Within HSE06, In replacing Hf near the interface of an amorphous HfO2 layer on amorphous In3GaZn2O8 (site in the amorphous In3GaZn2O8 film, 0.0 Å off interface 1, CN = 6 (O)) (remark: one site in one model; a metastable level; the glass itself may hold the carrier; involves a charge at which the stack's own anions bond to each other; this method missed its lab check) is found to have a +1/0 trap level above the valence band edge of amorphous In3GaZn2O8 of 1.60 eV, an E_CBM(a-In3GaZn2O8) − ε(+1/0) of 0.67 eV, a +1/0 trap level above the valence band edge of amorphous HfO2 of 2.01 eV and an E_CBM(a-HfO2) − ε(+1/0) of 3.54 eV. Within HSE06, interstitial O near the interface of amorphous Al2O3 on amorphous In3GaZn2O8 (1.5 Å into the amorphous Al2O3 from interface 2, bonded to 2 O at charge +2, bonded to 2 Al + 1 Ga at charge -2) (remark: one site in one model; the glass itself may hold the carrier; not converged with the cell's size; its depth differs with its charge; this method missed its lab check) is found to have a +2/+1 trap level above the valence band edge of amorphous In3GaZn2O8 of 0.42 eV, an E_CBM(a-In3GaZn2O8) − ε(+2/+1) of 1.84 eV, a +2/+1 trap level above the valence band edge of amorphous Al2O3 of 0.86 eV and an E_CBM(a-Al2O3) − ε(+2/+1) of 4.58 eV.